First-principles data

Within SevenNet-0 (machine-learned potential), monoclinic PdIrCo4Pt2 (space group P2/c, monoclinic) (superlattice with a 2 + 2 repeat) is found to have a shear modulus (Hill average) of 67.02 GPa and a Young's modulus (Hill average) of 181.3 GPa. trigonal Cs2MgCdBr6 (space group P-3m1, trigonal) (superlattice with a 1 + 1 repeat) was studied in PET-MAD-S 1.6+D3(BJ) (machine-learned potential), where its shear modulus (Hill average) equals 6.14 GPa, its Young's modulus (Hill average) equals 16.39 GPa, its highest zone-centre vibration of the computed cell equals 273.5 cm⁻¹ and its Poisson's ratio (Hill average) equals 0.333. cubic CaH2 (space group Fm-3m, cubic) was studied in r2SCAN+D3(BJ), where its shear modulus (Hill average) equals 33.86 GPa, its Young's modulus (Hill average) equals 81.47 GPa, its elastic constant C11 equals 96.90 GPa, its elastic constant C12 equals 20.11 GPa, its elastic constant C44 equals 31.14 GPa and its Poisson's ratio (Hill average) equals 0.203. Within PET-OMat-S (machine-learned potential), rhombohedral In2B2N2SbAs (space group R3m, rhombohedral) (superlattice with a 1 + 1 repeat) is found to have a shear modulus (Hill average) of 51.10 GPa, a Young's modulus (Hill average) of 130.0 GPa, an elastic constant C11 of 178.6 GPa, an elastic constant C12 of 56.95 GPa, an elastic constant C13 of 41.50 GPa and an elastic constant C33 of 218.7 GPa.